With LAK on r2SCAN geometries, we obtain for an O atom (bonded to 1 In, 1 Ga and 1 Zn; 3.67 Å from the defect) at interstitial H (charge -1; as H on metal; nearest metals Zn at 1.7 Å, Zn at 1.8 Å, Ga at 3.0 Å, Ga at 3.0 Å and Zn at 3.2 Å) in InGaZnO₄ (amorphous) (remark: such values missed their lab check; a learned potential made the glass; usually not the lowest form at this charge) a ¹⁷O C_Q of 4.25 MHz.